First-principles data

r2SCAN with HSE06 band edges predicts that a Cr_Hf center in o-HfO2 (space group Pca21) (under the most favorable growth conditions for the defect) has a formation energy E_f of the defect with charge -4 for a Fermi level at the top of the valence band of 19.57 eV.

r2SCAN with HSE06 band edges gives Nb on Mo's site in Ag2Mo2O7 (space group P-1) (site 2i at 0.24 0.73 0.04, in equilibrium with the phases into which the crystal would decompose) a formation energy E_f of the defect with charge 0 for a Fermi level at the top of the valence band of 1.22 eV and a formation energy E_f of the defect with charge -1 for a Fermi level at the top of the valence band of 2.13 eV.

r2SCAN with HSE06 band edges gives a Gd_Ca center in Bi2CaO4 (space group C2/m) (under the most favorable growth conditions for the defect) (remark: further charges may be stable) a formation energy E_f of the defect with charge +1 for a Fermi level at the top of the valence band of -1.57 eV and a formation energy E_f of the defect with charge 0 for a Fermi level at the top of the valence band of 1.32 eV.

r2SCAN with HSE06 band edges predicts that a Nb_Hf center in Hf7Ca2O16 (space group R-3) (Wyck. 3a, frac. coords. 0 0 0, most defect-favoring growth limit) (remark: further charges may be stable) has a formation energy E_f of the defect with charge +1 for a Fermi level at the top of the valence band of -3.52 eV, a formation energy E_f of the defect with charge 0 for a Fermi level at the top of the valence band of 0.73 eV, a formation energy E_f of the defect with charge -1 for a Fermi level at the top of the valence band of 5.70 eV, a formation energy E_f of the defect with charge -2 for a Fermi level at the top of the valence band of 10.56 eV and a formation energy E_f of the defect with charge -3 for a Fermi level at the top of the valence band of 15.46 eV.

r2SCAN with HSE06 band edges predicts that a Zn_i center in zincblende ZnO (under the most favorable growth conditions for the defect) (remark: further charges may be stable) has a formation energy E_f of the defect with charge +2 for a Fermi level at the top of the valence band of -1.73 eV and a formation energy E_f of the defect with charge +1 for a Fermi level at the top of the valence band of 0.55 eV.

r2SCAN with HSE06 band edges predicts that a Fe_Si center in BaSi4O9 (space group P-6c2) (Wyckoff 2c, x = 1/3, y = 2/3, z = 0, under growth conditions that most favour this defect) has a formation energy E_f of the defect with charge +1 for a Fermi level at the top of the valence band of -0.37 eV and a formation energy E_f of the defect with charge 0 for a Fermi level at the top of the valence band of 1.11 eV.

r2SCAN with HSE06 band edges gives a Si_V center in V2O5 (space group Cc) (Wyck. 4a, frac. coords. 0 0.13 0, most defect-favoring growth limit) a formation energy E_f of the defect with charge 0 for a Fermi level at the top of the valence band of 2.41 eV and a formation energy E_f of the defect with charge -1 for a Fermi level at the top of the valence band of 3.18 eV.

r2SCAN with HSE06 band edges gives a Ba_i center in CaFe2O4-type La2BaO4 (under the most favorable growth conditions for the defect) a formation energy E_f of the defect with charge +2 for a Fermi level at the top of the valence band of -2.72 eV.